Calculated properties

tetragonal AlCuNiPd (I-4m2, #119) by HSE06 => volume 12.6 Å³/atom
tetragonal MoNbTaW (P4mm, #99) by r2SCAN => volume 16.7 Å³/atom
trigonal B4In2P3Sb3 (P3m1, #156) by rVV10 => volume 20.1 Å³/atom
monoclinic AsGaInSb (Cc, #9) by PET-OMAD-S (machine-learned potential) => volume 28.2 Å³/atom